Simulation summary

## HgK2S2Se2Si (C2)
DD-RSH-CAM+SOC results
calculated band gap: 2.52 eV

## intermetallic HfPt2Ga (P63/mmc), +1.5% (11-20) biaxial strain
DFT-LDA results
calculated band gap: 0.00 eV

## FeNi7 (Fm-3m), on the lattice of FePd7
PBEsol+SOC results
calculated band gap: 0.00 eV

## Ba2Sc2O5 (P4/mmm)
LC-ωPBE+SOC results
calculated band gap: 8.11 eV

## GePd3Si2Ti3 (P-62m)
OFR2 results
calculated band gap: 0.00 eV

## HfS2 (P63mc)
HSE06+D3(BJ) results
calculated band gap: 1.66 eV
experiment: HfS2 (P-3m1): band gap = 1.96 eV

## Cd3SSe2 (Cc)
GAM results
calculated band gap: 0.70 eV

## In3AlP2Sb2 (Pmm2), on the lattice of In3AlAs2Sb2
evGW0@r2SCAN results
calculated band gap: 0.49 eV

## Al2B2GaN5 (Cm), shear strain of +3.6% between the [001] and [010] directions
DFT (PBEsol) results
calculated band gap: 2.88 eV

## beryllium cadmium telluride (Be4CdTe5) (I-4m2), -1.6% [001] uniaxial strain
HSE06 hybrid DFT results
calculated band gap: 2.41 eV

## GaInO6SnSr (R3)
GW (G0W0 from r2SCAN) results
calculated band gap: 3.50 eV

## Al4Ga2N5P (P3m1)
BEEF-vdW results
calculated band gap: 0.00 eV

## BaGe2PdSi (I4mm), +3% (100) biaxial strain
DFT-LDA results
calculated band gap: 0.00 eV

## BiSbO4 (bismuth antimonate) (I41/a)
HSE06 hybrid DFT results
calculated band gap: 3.79 eV

## ordered Mg0.8Zn0.2O (Immm), 6 GPa
DFT (PBEsol) results
calculated band gap: 3.42 eV

## TaWMoN3 (R3)
HISS+SOC results
calculated band gap: 0.00 eV